YMoSbO7 (No. 14); r2SCAN+rVV10; formation energy -2.43 eV per atom